First-principles data

Ti₂Si₃As (I-4m2, tetragonal) was studied in r2SCAN, where its shear modulus equals 97 GPa and its Young's modulus equals 234 GPa.
Within r2SCAN, CdGeTeO₆ (P312, trigonal) is found to have a shear modulus of 60 GPa and a Young's modulus of 158 GPa.
YMnBi2 (P-3m1) was studied in r2SCAN, where its shear modulus equals 27 GPa and its Young's modulus equals 69 GPa.
Be2GeSiN4 (Pc) was studied in r2SCAN, where its shear modulus equals 169 GPa and its Young's modulus equals 403 GPa.